First-principles data

Calculations on the reaction O-H* + Y(MeCp)3 → O-Y(MeCp)2* + MeCpH (Y(MeCp)3 = tris(methylcyclopentadienyl)yttrium) at a full inhibitor layer of (dimethylamino)trimethylsilane (bound by SiMe3(NMe2) + H* → SiC3H9* + C2H7N; 2.8 per nm²), less one molecule per cell, on amorphous SiO₂ surface with an OH density of 4.1 nm⁻² (supercell area 1.45 nm², p_gas = 10 Pa) with transition-state theory on rev-vdW-DF2//r2SCAN+rVV10 (remark: not checked against measurements; one patch of a glass that a learned potential made; the slab has a lower form; with estimated vibrations) yield an Arrhenius parameter Ea for the rate constant from the adsorbed state at 250 °C of 0.86 eV, a log10 of the surface reaction rate constant relative to the adsorbed state, k in s⁻¹, T = 250 °C of 2.8, a base-10 logarithm of the reverse rate coefficient in s⁻¹ at 250 °C of 5.8 and a log10 of the reactive sticking probability at 250 °C of -8.2. Calculations on bis(ethylcyclopentadienyl)ruthenium adsorbed on a full inhibitor layer of pinacolborane (bound by HBpin → BC6H12O2* + ½ H2; 2.5 per nm²) on clean Ru(0001) (surface cell area 1.57 nm²) with r2SCAN+rVV10 yield a d_min(C_molecule–H_inhibitor) of 2.62 Å, a height of the precursor Ru atom above the topmost heavy atom of the undisturbed layer of 2.6 Å and a Bader charge of the adsorbate of 0.00 e. Calculations on the reaction RuCp2 → Ru(C5H5)* + C5H5* (RuCp2 = bis(cyclopentadienyl)ruthenium) on hydroxylated monoclinic HfO2(-111), with 2.3 terminal OH and 2.3 bridging OH per nm² (1.31 nm² cell) with r2SCAN+rVV10 (remark: this method missed its lab check on barriers; the adsorbed and transition states count from slightly different forms of the surface) yield a barrier height measured from the adsorbed state of 1.99 eV. Calculations on the reaction C8H18O3P* → C8H17* + HO3P* at a full inhibitor layer of octylphosphonic acid (bound by OctPO3H2 → PC8H18O3* + ½ H2; 5.4 per nm²) on clean Cu(111) (surface cell area 1.48 nm²) with transition-state theory on rev-vdW-DF2//r2SCAN+rVV10 (remark: r2SCAN+rVV10 missed its lab check on layers' densities and losses; a higher saddle may lie on the way; a surface atom is also pulled from its site; an unconfirmed saddle; other bonds change too; with estimated vibrations) yield a log10 of the forward reaction rate constant in s⁻¹, T = 250 °C of -11.1. Calculations on Mo(CO)6 adsorbed on a full inhibitor layer of acetic acid (bound by AcOH → C2H3O2* + ½ H2; 5.6 per nm²) on bare TiN(100) (1.78 nm² cell) with rev-vdW-DF2//r2SCAN+rVV10 (remark: not checked against measurements) yield a molecular adsorption energy, E(surface + molecule) − E(surface) − E(molecule) of -0.37 eV. With transition-state theory on optB88-vdW//r2SCAN+rVV10, we obtain for MoCl5 adsorbed on a full inhibitor layer of butanal (bound by butanal → C4H7O* + ½ H2; 4.0 per nm²), less one molecule per cell, on clean W(110) (supercell area 1.48 nm², p_gas = 10 Pa) (remark: not checked against measurements; the inhibitors move aside, over an unknown barrier; with estimated vibrations) a log10 of the equilibrium fractional coverage by the intact molecule at 400 °C, ignoring reactions of 0.0.